Within MACE-MPA-0 (machine-learned potential), PdCu2 (C2/m) (under uniaxial strain of +1.2% in the [100] direction) is found to have a min. optical phonon freq. at Γ (imag. as negative) of 100.0 cm-1. Within PBEsol, BaScO2F (P4/mmm) is found to have a min. optical phonon freq. at Γ (imag. as negative) of -31.58 cm-1. Within PBEsol, Mg3ZrRh4 (P4/mmm) is found to have a min. optical phonon freq. at Γ (imag. as negative) of 113.9 cm-1, a ρ_ph(300 K) in the ab plane of 6.689 uOhm cm, a phonon-limited resistivity along the c axis at 300 K of 6.487 uOhm cm, a λ of 0.138 and a 300 K electron mean free path of 20.81 nm. Within MACE-MPA-0 (machine-learned potential), TiVMoCu (F-43m) is found to have a min. optical phonon freq. at Γ (imag. as negative) of 159.7 cm-1.